First-principles data

Compound & Symmetry & Case & Theory & Remark & Result \\
\hline
Ta$_5$NbC$_3$ & Cm & - & PET-OMAD-S (machine-learned potential) & - & ΔE$_f$ -0.64 eV per atom \\
Fr6S2IBr & P-6m2 & - & PBEsol & doubtful & directional harmonic mean hole mass ⟨1/m$_h$*⟩⁻¹ 5.336 m₀ \\
TaNb$_5$N$_3$ & Cm & - & PET-OMat-S (machine-learned potential) & - & cell volume per atom 13.7 Å³ per atom \\
Si$_5$C$_3$Ge$_2$ & I-4m2 & +1.6% biaxial strain in the (001) plane & PBEsol & without LO-TO splitting & top zone-centre optical mode 698 cm-1 \\